{"formula": "SrVNiAs2", "sg": "I-4m2", "case": "copper atom occupying a nickel lattice site (Cu_Ni), 1/5 substitution", "xc": "DFT-PBEsol", "ΔE_sub [eV]": 0.50}
{"formula": "KAuO2", "sg": "Cmcm", "case": "neutral lithium interstitial (Li_i), 48-site supercell", "xc": "r2SCAN+D3(BJ)", "total magnetization of the cell [μB]": 1, "maximum atom-resolved spin moment [μB]": 0.111}
{"formula": "TiVO4", "sg": "Pca2_1", "xc": "DFT-HSE06", "remark": "doubtful: the cells may differ in a second way, such as a distortion that only some of them made, so their differences needn't come from the stated change", "theoretical maximum gap around the Fermi energy [eV]": 2.433, "theoretical electronic gap between occupied and empty levels [eV]": 2.433}
{"formula": "ordered Sc0.5In0.5N", "sg": "Pmmm", "case": "neutral vacancy on the nitrogen sublattice (V_N) (next to 2 In and 4 Sc), 24-site supercell", "xc": "DFT-r2SCAN", "mean outward displacement of first-shell atoms from the defect site [Å]": 0.053, "maximum atomic displacement in the host lattice [Å]": 0.135}